Calculated properties

Formula, Space group, System, Theory, Result, measured
Ni5 O8, No. 166, -, r²SCAN+U, shear modulus 75 GPa; Young's modulus 189 GPa, -
Zn2FeScO5, P2/m, -, r²SCAN+U, volume 11.6 Å³/atom, -
corundum-type Mg4Ta2O9, -, -, DFT-r2SCAN, density 6.20 g/cm³; energy above competing phases -24 meV/atom; cohesive energy 6.32 eV/atom, -
CaSiAs2S6, P21, -, DFT-r2SCAN, formation energy -0.76 eV/atom, -
CrNb2O3, P4/mmm, "double counting: following, bands: r2scan, kelvin: 600", "r²SCAN+DMFT at 600 K, paramagnetic", paramagnet's gap by DMFT 0.0 eV; lasting local moment by DMFT 1.85 μB; instantaneous local moment by DMFT 2.37 μB, -
Fe1 H1 Ni1 O6 Te1, No. 4, -, r²SCANh, theoretical least direct gap 2.31 eV; density 5.72 g/cm³; energy above competing phases 41 meV/atom, -
CsCl-type MgO, -, -, GW (G0W0@r²SCAN), theoretical band gap 5.42 eV, "MgO (phase not stated): band gap = 7.8 eV (bulk value, approximate)"
Sr4S3, R-3m, -, DFT-r2SCAN, density 3.33 g/cm³; energy above competing phases 134 meV/atom; cohesive energy 4.27 eV/atom; states at Fermi level 0.17 per eV per atom, -